Simulation summary

When the transition state for diffusion of N into the Si-terminated C54-TiSi2(111) surface (axes a < b < c, the most weakly bound atom of an adsorbed layer of 4.4 N atoms/nm² (3 per cell), with the others left on the surface, between its most stable site up to 2.15 Å deep and that 2.15 to 4.3 Å deep) is calculated with rev-vdW-DF2 (remark: the clean surface is partly reconstructed), the largest displacement of a host atom (in the cell, from all its N atoms together) is 0.66 Å and the strain energy of the host lattice (in the cell, from all its N atoms together) is 2.01 eV.